Calculated properties

r²SCAN+D3(BJ) gives ScLuCF2 (space group C2/m) a computed band gap of 1.1 eV. SCAN gives YLi2NaAs2 (space group P-3m1) a computed band gap of 0.7 eV.